r2SCAN predicts that a (111)-oriented TiAl2Si surface (P4_2/mmc) has a work function of 4.2 eV. r2SCAN gives the (0001) surface of CoNi2 (P-3m1) a work function of 4.8 eV. r2SCAN predicts that a (001)-oriented Ti2GaGeC surface (Pnma) has a work function of 4.1 eV. r2SCAN gives a (102)-oriented LaNi2SbP surface (P4/nmm) (spin-paired calculation) a work function of 4.0 eV. r2SCAN predicts that a (11-20)-oriented ZrVZn4 surface (P6_3mc) has a work function of 4.5 eV. r2SCAN predicts that a (101)-oriented Pd2Pt3Al2 surface (Ibam) has a work function of 4.9 eV. r2SCAN predicts that a (11-20)-oriented ScHfVAl3 surface (R3m) has a work function of 4.4 eV. r2SCAN predicts that a (112)-oriented NbGa2Al surface (I4/mmm) has a work function of 4.2 eV. r2SCAN predicts that a (112)-oriented TaPd12Al3 surface (P4/mmm) has a work function of 4.5 eV. r2SCAN predicts that the (102) surface of BiCuOTe (P4/nmm) has a work function of 4.0 eV. r2SCAN gives the (110) facet of atokite (Pd3Sn) a work function of 4.6 eV. r2SCAN predicts that a (021)-oriented ScNi4Si surface (Cccm) (spin-paired calculation) has a work function of 4.2 eV. r2SCAN+rVV10 predicts that a (10-11)-oriented Pd3Pb3Bi4 surface (R-3) has a work function of 4.2 eV. r2SCAN+rVV10 predicts that a (001)-oriented Sc5Te6Se2 surface (C2/m) has a work function of 6.6 eV. r2SCAN predicts that a (10-13)-oriented ZrCuSn surface (P6_3/mmc) has a work function of 3.9 eV. r2SCAN gives a (023)-oriented Zr4AlC2 surface (Cmcm) a work function of 3.5 eV. r2SCAN predicts that a (110)-oriented LiScNbAl surface (F-43m) has a work function of 3.8 eV. r2SCAN predicts that a (510)-oriented Fe7Ga3 surface (C2/m) has a work function of 4.7 eV. r2SCAN predicts that a (211)-oriented Y2AuAl surface (Fm-3m) has a work function of 3.4 eV. r2SCAN gives the (10-10) surface of MgTiO2 (P63/mmc) a work function of 3.0 eV. r2SCAN gives a (230)-oriented Co3SiN4 surface (Pmn2_1) a work function of 5.1 eV. r2SCAN predicts that a (10-10)-oriented Mn3Co2As5 surface (P6_3/mmc) has a work function of 5.0 eV. r2SCAN gives a (100)-oriented NdNiSi2 surface (Cmcm) (spin-paired calculation) a work function of 4.0 eV. r2SCAN predicts that a (001)-oriented VNiB3 surface (I4_1/amd) (spin-paired calculation) has a work function of 5.1 eV. r2SCAN gives the (01-11) surface of Pd2Cu (P-3m1) a work function of 5.1 eV. r2SCAN predicts that a (111)-oriented CoIrSi2 surface (P2_1/m) (spin-paired calculation) has a work function of 4.8 eV. r2SCAN predicts that a (110)-oriented Ba4ZnO surface (Cmcm) has a work function of 2.3 eV. r2SCAN+rVV10 predicts that the (131) surface of PtAg2 (Cmcm) has a work function of 5.0 eV. r2SCAN predicts that a (20-21)-oriented Ni3ZnGa2 surface (P6/mmm) (spin-paired calculation) has a work function of 4.5 eV. r2SCAN predicts that a (0001)-oriented Ti3B4C2 surface (R-3m) has a work function of 6.3 eV. r2SCAN predicts that the (11-20) surface of MgAu2Ga (P63/mmc) has a work function of 4.6 eV. r2SCAN gives a (100)-oriented ordered Ta0.5Nb0.5 surface (Cmmm) a work function of 4.1 eV.